[PET-OMat-S (machine-learned potential)] CaPdP in Pmc21: K0 = 79 GPa